DFT results

Task: estimate the r2SCAN+rVV10 result for Ni2SnTe3 [P-3m1, no. 164].
Answer: shear modulus 24.6 GPa, Young's modulus 64.0 GPa, Poisson ratio 0.30, density 7.67 g/cm³, hydrostatic bulk modulus 51.1 GPa and universal anisotropy index 1.4

Task: estimate the DFT-HSE06 result for CsGeH [P21/m, no. 11].
Answer: computed least direct gap 1.42 eV and computed band gap with spin-orbit coupling 0.97 eV

Q: What does r2SCAN+rVV10 shifted to the HSE06 gap give for Rb2HfBr2Cl4 [I4/mmm]?
A: The onset of direct absorption at 1 per μm is 4.97 eV, the computed onset above band gap is 0.18 eV, the onset of direct absorption at 10 per μm is 5.14 eV, the direct absorption at 589 nm is 0.00 per μm and the efficiency of an ideal solar cell 0.5 μm thick by direct absorption is 0.0 %.

Q: What does r2SCAN+rVV10 give for CsScGeS4 [P21/m]?
A: The mean Bader charge (Cs) is 0.84 e, the mean Bader charge (Sc) is 1.89 e, the mean Bader charge (Ge) is 1.41 e and the mean Bader charge (S) is -1.04 e.

Task: estimate the r2SCAN+rVV10 shifted to the HSE06 gap result for TlCu2Br2Cl [Cmcm, no. 63].
Answer: refractive index at long wavelengths 2.09, electronic permittivity 4.37, refractive index at 589 nm 2.17, birefringence at long wavelengths 0.094, birefringence at 589 nm 0.115 and Abbe number 19

Task: estimate the DFT-HSE06 result for ZnMnO3 [Pnma, no. 62].
Answer: computed band gap 2.15 eV

Task: estimate the DFT-r2SCAN result for MnRh6Ir [P4/mmm].
Answer: field gradient Vzz (Mn) -0.65 ×10²¹ V/m², field gradient's asymmetry (Mn) 0.77, quadrupole coupling size (Mn) 5.16 MHz and highest NQR line (Mn) 1.42 MHz

Task: estimate the r2SCAN+U result for Ba3BiFe2O8 [P-3m1, no. 164].
Answer: energy above hull 74 meV/atom, density 6.11 g/cm³ and formation energy with spin-orbit coupling -2.158 eV/atom

Task: estimate the r2SCAN+rVV10 result for AgCmSe2 [P-421m, no. 113].
Answer: mean Bader charge (Ag) 0.27 e, mean Bader charge (Cm) 1.77 e and mean Bader charge (Se) -1.02 e

Task: estimate the DFT-HSE06 result for KTcF6 [Fm-3m].
Answer: computed least direct gap 2.14 eV

Q: What does DFT-HSE06 give for C7H6O4 [P-1]?
A: The computed least direct gap is 3.36 eV and the computed band gap with spin-orbit coupling is 3.36 eV.

Task: estimate the DFT-HSE06 result for TlHgO(PO4) [C2/c, no. 15].
Answer: computed least direct gap 2.48 eV, computed band gap with spin-orbit coupling 2.17 eV and computed least direct gap with spin-orbit coupling 2.46 eV